{"compound": "orthorhombic B1 Cu1 Ti1", "space_group": "#63", "method": "r²SCAN", "average imaginary part of the interband relative permittivity (800–2500 nm)": 20}
{"compound": "orthorhombic Mg1 P14 Sn1", "space_group": "#62", "method": "r2SCAN shifted to the HSE06 gap", "long-wavelength refractive index": 2.97, "clamped-ion dielectric permittivity ε(∞)": 8.82, "index of refraction at 589 nm": 3.36, "long-wavelength birefringence": 0.353, "refractive-index anisotropy at 589 nm": 0.521, "photon energy at which the direct absorption coefficient reaches 1 μm⁻¹ [eV]": 2.28}